HSE06 on r²SCAN geometries gives heavily titanium-doped 3C-SiC (F-43m, doping concentration 1.5×10²¹ cm⁻³, 3.12% C-site substitution) (periodic array of neutral dopants, at the undoped r2SCAN lattice, site symmetry 3m, no spin-orbit coupling) (remark: not checked against measurements) a mean energy of the Ti d level in the conduction band relative to the VBM of 4.15 eV, a lowest energy of the titanium d level in the conduction band, referenced to the top of the valence band of 4.00 eV, a maximum energy of the Ti d band within the conduction band (VBM = 0) of 4.29 eV, an occupancy of the Ti d level in the conduction band of 0.0 % and a projection of the conduction-band Ti d level onto the Ti atom of 44 %.